Computed values

* near-interface C dangling bond with three Si neighbours in SiO$_2$ on the polar 4H-SiC surfaces, 0.8 Å into the 4H-SiC from interface 2, the C face, (000-1), of 4H-SiC against SiO2, total charge 0, reaction: C-H + H2O → C-OH + H2: RPBE + transition-state theory with a kT/h prefactor (remark: one path at one site in one model; not checked against measurements) log10 of the zero-point-corrected forward rate per second (at 125 °C) -64.1, log10 of the zero-point-corrected forward rate per second (at 400 °C) -32.4, log10 of the zero-point-corrected reverse rate per second (at 125 °C) -37.3, log10 of the zero-point-corrected reverse rate per second (at 400 °C) -16.6
* SiH2Cl adsorbed on Co/Si-terminated CoSi(100) precovered with 3.2 Me-amd per nm², 1.56 nm² cell, Me-amd: N,N'-dimethylacetamidinate: rev-vdW-DF2 (remark: the layer has a lower arrangement that the search missed) shortest bond from adsorbate Si to surface Co 2.25 Å, Si-H bond length within the adsorbate 1.51 Å, Si-Cl bond length within the adsorbate 2.22 Å
* (Mg, Ge) co-doped layered hexagonal GaN with 8.33% Mg and 8.33% Ge on the cation sites, layers held flat, stress-free, one quasi-random Ga40Mg4Ge4N48 cell: LDA (remark: not checked against measurements) energy relative to the wurtzite phase 425.9 meV per formula unit
* single Pb_ad on Si(111) with all top-layer Si atoms singly F-terminated: PBEsol (remark: the same calculation in r2SCAN+rVV10 missed its lab check on metal adatoms; the adatom is metastable, as it's lower once it enters or rearranges the surface; an idealized termination) adsorption energy from the free atom (negative if bound) -1.342 eV